Relaxed structures from a DFT study of one Ru atom on free-standing monolayer h-BN with a Stone-Wales defect

They can include metastable forms and reference structures, such as a clean host or a free molecule. Learned potentials proposed many of the starting structures, and made any amorphous part.

A slab (B36N36Ru), relaxed in r2SCAN+rVV10:
73
Lattice="14.9964 0 0 -7.4982 12.9873 0 0 0 14" pbc="T T F"
B 4.369 0.391 6.14
B 14.343 0.391 6.139
B 9.356 9.028 6.145
N -5.641 10.473 6.076
N -6.901 12.656 6.072
N -4.38 12.656 6.073
B 1.858 0.4 6.16
B 6.859 0.384 6.174
B 9.356 0.384 6.183
B 11.852 0.384 6.173
N -0.644 1.831 6.159
N 1.858 1.846 6.154
N 4.359 1.831 6.158
N 6.857 1.828 6.179
N 9.356 1.827 6.188
N 11.854 1.828 6.181
B 8.107 2.549 6.186
B 10.605 2.549 6.188
B 0.608 2.556 6.16
B 3.107 2.556 6.159
B 5.608 2.551 6.173
B 13.103 2.551 6.175
N -1.892 3.993 6.184
N 0.607 3.997 6.171
N 3.109 3.997 6.168
N 5.607 3.993 6.179
N 8.106 3.991 6.189
N 10.605 3.991 6.191
B -0.642 4.715 6.179
B 1.858 4.716 6.172
B 4.358 4.715 6.175
B 6.857 4.713 6.184
B 9.356 4.713 6.189
B 11.855 4.713 6.188
N -3.14 6.155 6.187
N -0.641 6.157 6.183
N 1.858 6.158 6.179
N 4.356 6.156 6.177
N 6.856 6.155 6.181
N 9.356 6.155 6.185
B -1.89 6.876 6.182
B 0.608 6.878 6.18
B 3.107 6.878 6.177
B 5.605 6.876 6.176
B 8.105 6.875 6.177
B 10.607 6.875 6.18
N -4.388 8.317 6.166
N -1.887 8.317 6.175
N 0.609 8.32 6.18
N 3.106 8.32 6.178
N 5.602 8.317 6.17
N 8.103 8.317 6.163
B -3.135 9.039 6.165
B -0.639 9.041 6.176
B 1.858 9.042 6.178
B 4.354 9.041 6.172
B 6.85 9.039 6.161
N -3.125 10.476 6.158
N -0.636 10.483 6.172
N 1.858 10.484 6.179
N 4.352 10.483 6.169
N 6.84 10.476 6.155
B -4.377 11.199 6.162
B -1.885 11.203 6.162
B 0.61 11.206 6.177
B 3.105 11.206 6.175
B 5.6 11.203 6.159
B 8.092 11.199 6.161
N -1.887 12.649 6.16
N 0.61 12.65 6.181
N 3.106 12.65 6.18
N 5.602 12.649 6.158
Ru -5.642 11.931 7.928

A slab (B36N36Ru), relaxed in r2SCAN+rVV10:
73
Lattice="14.9964 0 0 -7.4982 12.9873 0 0 0 14" pbc="T T F"
Ru -0.446 0.918 5.376
N -6.921 12.901 6.663
N -0.63 2.162 6.817
B 1.864 0.451 7.15
N 1.893 1.906 7.227
B 0.641 2.682 7.236
B 13.138 2.616 7.401
N 4.367 1.817 7.637
N 11.957 1.78 7.598
B 3.13 2.571 7.564
N -4.458 12.652 7.566
B 4.331 0.37 7.654
N 0.637 4.04 7.713
B 7.274 12.492 7.744
B 9.433 0.343 7.849
B 12.026 0.316 7.778
B 6.877 0.357 7.809
N 6.888 1.798 7.806
N 9.42 1.787 7.815
B 5.629 2.519 7.792
B 10.684 2.498 7.771
N -1.87 4.017 7.781
N 3.128 3.992 7.806
B -0.624 4.741 7.837
N -1.902 12.641 7.783
B 8.154 2.506 7.862
N 5.629 3.956 7.935
N 10.649 3.95 7.888
B 1.882 4.726 7.881
B 11.877 4.71 7.935
B -4.465 11.224 7.918
B -1.915 11.203 7.899
N 5.771 12.498 7.935
N 0.649 12.629 7.867
N 3.214 12.615 7.904
N 8.142 3.946 7.97
B 4.377 4.682 7.98
B 9.394 4.666 8.012
N -0.636 6.17 8.023
N -3.188 10.502 7.971
N -0.651 10.487 7.981
B 0.62 11.191 7.97
B 6.884 4.663 8.052
N -3.133 6.151 8.072
N 1.866 6.151 8.082
B -1.891 6.886 8.073
B 0.615 6.881 8.086
N -1.904 8.333 8.092
N 0.607 8.323 8.125
B -0.648 9.046 8.068
B -3.164 9.055 8.097
N 1.872 10.473 8.086
B 3.14 11.178 8.096
N 4.363 6.108 8.175
N 6.875 6.096 8.237
N 9.379 6.109 8.162
B 3.116 6.848 8.187
B 10.611 6.863 8.155
N -4.402 8.314 8.199
B 1.864 9.03 8.167
B 5.613 6.806 8.297
B 8.127 6.818 8.289
N 3.104 8.287 8.267
B 9.342 9.03 8.32
N 4.352 10.425 8.313
N -5.689 10.492 8.258
B 5.608 11.105 8.336
N 5.594 8.233 8.447
N 8.118 8.256 8.437
B 4.356 8.982 8.368
B 8.006 11.122 8.407
B 6.846 8.927 8.536
N 6.82 10.347 8.624

A slab (B36N36Ru), relaxed in r2SCAN+rVV10:
73
Lattice="14.9964 0 0 -7.4982 12.9873 0 0 0 14" pbc="T T F"
N 1.488 0.125 5.705
B -6.664 11.959 5.684
Ru 14.516 0.064 6.708
B 2.127 0.577 6.924
B 7.966 11.058 7.262
N -0.599 1.903 7.372
N 1.927 1.918 7.444
B 0.65 2.599 7.536
N -4.364 12.687 7.525
B 13.122 2.535 7.637
N -5.705 10.501 7.562
B -4.43 11.243 7.62
N 6.768 10.398 7.721
N 5.494 12.528 7.709
N 11.864 1.797 7.776
N -1.898 3.983 7.799
N 0.611 4.01 7.845
B 9.312 9.045 7.798
B 11.818 0.35 7.865
B 4.357 0.396 7.858
N 4.363 1.839 7.947
B 10.612 2.526 7.928
B 3.125 2.584 7.855
N 10.601 3.973 7.934
B -0.652 4.712 7.883
B 11.847 4.702 7.892
N -3.165 6.152 7.935
B 10.58 6.876 7.94
N -4.431 8.329 7.882
N 8.077 8.303 7.927
B -3.183 9.055 7.913
N -3.197 10.503 7.86
B 5.519 11.111 7.883
B 9.351 4.697 8.019
N 9.34 6.144 7.998
N -0.669 6.153 8.017
B -1.92 6.878 7.986
B 8.09 6.861 8.044
N -1.935 8.326 8.012
B 6.808 8.988 7.974
B -1.935 11.21 8.003
N -1.914 12.65 8.039
B 6.836 0.379 8.123
B 9.333 0.37 8.112
N 6.853 1.821 8.135
N 9.357 1.813 8.055
B 5.605 2.546 8.107
B 8.106 2.537 8.107
N 3.101 4.001 8.101
N 8.103 3.98 8.105
B 1.847 4.718 8.051
B 0.576 6.87 8.141
B -0.684 9.04 8.11
N -0.689 10.483 8.12
N 3.077 12.629 8.089
N 5.601 3.986 8.195
B 4.347 4.706 8.216
B 6.851 4.701 8.172
N 6.845 6.143 8.176
N 1.828 6.15 8.198
B 5.586 6.852 8.246
N 0.564 8.313 8.198
N 5.573 8.289 8.212
N 4.298 10.433 8.175
N 1.813 10.471 8.249
B 0.566 11.198 8.186
B 3.063 11.184 8.185
N 0.582 12.64 8.166
N 4.335 6.142 8.298
B 3.077 6.858 8.286
N 3.064 8.296 8.316
B 1.815 9.027 8.265
B 4.313 8.999 8.251
